{"compound": "Ca1 Cr2 S4", "space_group": "Imma", "method": "r²SCAN", "shear modulus of elasticity [GPa]": 48.2, "elastic modulus [GPa]": 118, "transverse contraction ratio": 0.23, "density ρ [g/cc]": 3.31, "bulk modulus B [GPa]": 71.8, "universal anisotropy index A^U": 0.41}